Computed values

Crystal & Space group & Case & Method & Result \\
\hline
PdSi$_{64}$ & P$\bar{4}$3m & interstitial H atom & the study of a defect (r²SCAN, against HSE06's band edges) & defect's formation energy in mid-gap, under the growth that favours it 1.58 eV \\
monoclinic GaTe & C2/m & interstitial Co atom & the study of a defect (r²SCAN+rVV10, against HSE06's band edges) & defect's formation energy in mid-gap, under the growth that favours it 1.44 eV; interstitial's formation energy in mid-gap, from its element 1.44 eV \\
Hg$_3$SeS$_2$ & Cc & interstitial H atom & the study of a defect (r²SCAN+rVV10, against HSE06's band edges) & defect's formation energy in mid-gap, under the growth that favours it 0.42 eV \\
6H-SiC & P63mc & Ti on Si's site & the study of a defect (r²SCAN, against HSE06's band edges) & defect's formation energy in mid-gap, under the growth that favours it 2.45 eV \\
Ba$_3$TaAs$_3$O & Pnma & Hf dopant on a Ta site & the study of a defect (r²SCAN+rVV10, against HSE06's band edges) & defect's formation energy in mid-gap, under the growth that favours it 0.18 eV; defect's formation energy in mid-gap on its cheapest site, under the growth that favours it 0.18 eV \\
zircon-type ScVO4 & I41/amd & Ca on Sc's site & the study of a defect (r²SCAN, against HSE06's band edges, with one trapped carrier's self-interaction removed) & defect's formation energy in mid-gap, under the growth that favours it 1.00 eV \\
GaAlAsP & R3m & vanadium dopant on an Al site & the study of a defect (r²SCAN, against HSE06's band edges) & defect's formation energy in mid-gap, under the growth that favours it 1.55 eV \\
Bi$_4$O$_4$Se$_3$ & Amm2 & Pb dopant on a Bi site & the study of a defect (r²SCAN, against HSE06's band edges) & defect's formation energy in mid-gap, under the growth that favours it -0.42 eV \\